Computed values

CaRh₂TlSi (space group I4mm), at 5 GPa; r2SCAN meta-GGA; lattice constant a: 4.143 Å; lattice constant c: 10.79 Å; density: 8.578 g/cm³; mean distance to the nearest neighbour: 2.541 Å
AlB₄N₅ (space group I4̄m2); DFT (PBEsol); lowest optical phonon at the zone centre (negative if imaginary): 243.5 cm⁻¹; mean electronic relative permittivity: 4.791; long-wavelength refractive index (mean over directions): 2.189; birefringence (extraordinary less ordinary index): 0.006
BaTiTa₂O₈ (space group C2/m); HSE06 hybrid DFT; volume: 17.0 Å³/atom
SrCaNBr (space group P6₃mc); DD-PBE0; calculated band gap: 3.79 eV